DFT results

* Sr₃Zn₄Ge₄(015) slab (#71): r²SCAN+rVV10 surface energy 1.01 J/m²